{"compound": "K2GeF6", "space_group": "P-3m1", "system": "+1.2% biaxial strain in the (0001) plane", "method": "vdW-DF-cx", "calculated band gap [eV]": 5.6}
{"compound": "TiZrVTe6", "space_group": "Cm, no. 8", "method": "MS-PBEl", "magnetic moment [μB per atom]": 0.2}